compound; system; functional; remark; result
freestanding Al₂O₃ thin film with (001) surfaces and 6 cation layers derived from the bulk θ structure (C2/m); indexed on a 11.8 × 2.9 × 5.6 Å cell, 2×1 cell, with 1 × (O replaced by 2 Cl) on each face per 34 Å² cell; r2SCAN on r2SCAN+rVV10 geometries; not checked against measurements; "surface energy γ (mean of both faces, relative to the crystal and free HCl and H2O at 0 K) 1.18 J/m^2; energy relative to the bulk α (corundum, R-3c) phase and free HCl and H2O at 0 K 264.2 meV per cation; energy of the crystal that it was cut from relative to the bulk α (corundum, R-3c) phase 54.6 meV per cation; E_sub per substitution of 2 Cl for one O on the pristine slab, using HCl and producing H₂O (negative when energetically favoured) -2.828 eV; absolute electrostatic potential energy difference between the vacuum regions on either side of the slab 0.00 eV"
low-density non-crystalline InGaZnO₄ (mass density 4.75 g/cm³); "Zn atom (bonded to 4 O; 2.59 Å from the defect) at interstitial H (charge +1; as a hydroxyl; nearest metals Ga at 2.4 Å, Zn at 2.6 Å, Ga at 3.2 Å, In at 3.2 Å and Ga at 3.4 Å)"; DFT (r2SCAN); "such values missed their lab check; a learned potential made the glass; includes a lasting rearrangement of the glass"; "⁶⁷Zn NMR quadrupolar coupling parameter C_Q 15.6 MHz; electric field gradient asymmetry parameter 0.65"
otherwise Cl-covered Si(001)-2×1; reaction SiCl4(g) → SiCl3* + Cl* (dissociative adsorption) at the two atoms of one dimer (bare Si and bare Si), 2.36 nm² cell; transition-state theory on HSE06-D3(BJ)//r2SCAN+rVV10; r2SCAN+rVV10 missed its lab check on barriers; "log10 k for the surface reaction of the adsorbed reactant (k in s⁻¹, 800 °C) 9.6; log10 k for the surface reaction of the adsorbed reactant (k in s⁻¹, 1000 °C) 9.9"
SiO₂ film on (112̄0)-oriented 4H-SiC; "Si atom (bonded to 1 O at 1.65 Å and 3 C at 1.84 to 1.89 Å; 1.9 Å from the defect's centre; 0.8 Å into the 4H-SiC from the interface) at a C dangling bond (backed by three Si) (charge 0; spin moment 1 μB; 0.9 Å into the 4H-SiC from the interface) in a stack"; r2SCAN ΔSCF on HSE06 geometries; "atoms' shifts narrowly missed their lab check; one small model of the interface; the mean of any spin-split line; the frozen core made Si's shifts 12% too large in test molecules"; Si 2p XPS chemical shift from the mean binding energy in the defect-free 4H-SiC interior 0.55 eV
aqueous cleavage of the Si-H bond of Si(SiH3)3-H (a cluster model of silicon) by water (helped by F⁻); 3 extra explicit H2O, [etchant] = 1 M, associative pathway; ωB97M-V/SMD//B3LYP-D4; this method missed its lab check; "largest free energy barrier at 25 °C measured from the reactants or any preceding minimum 130.6 kJ mol⁻¹; lg(k/s⁻¹) per bond from Eyring theory at 25 °C and c(etchant) = 1 mol/L -10.1; Eyring log(k_2/M⁻¹ s⁻¹) per bond at 25 °C and infinite dilution -10.1"
amorphous HfO₂ film surface with an areal OH density of 6.7/nm²; bis(cyclopentadienyl)ruthenium adsorbed, 1.19 nm² slab cell, gas phase at 10 Pa; transition-state theory on ωB97M-V//r2SCAN+rVV10; "not checked against measurements; one patch of a glass that a learned potential made"; log10 θ_eq of the intact molecule at 250 °C, neglecting reactions -2.1
gas-phase reaction NbCl5 + HF → NbFCl4 + HCl; -; PBE0-D3(BJ); "not checked against measurements; the barrier from the reactants' complex may be much higher"; "apparent enthalpy barrier of the single step at 298 K, relative to infinitely separated reactants 2.9 kJ mol⁻¹; ΔS_act at 298 K, 1 bar (one step, reactants at infinite separation) -137 J/(mol K)"
reaction H₂O₂ + Si(SiH₃)₂(OSiH₃)₂ → H₂O + Si(SiH₃)(OSiH₃)₃ in aqueous solution; non-ionized species at 1 mol·L⁻¹ in pure water, solvent not modeled explicitly; LC-ωPBE-D3(BJ)/SMD//B3LYP-D4; checked against only a few measurements; free-energy change ΔG from reactants to products at 25 °C -537.9 kJ mol⁻¹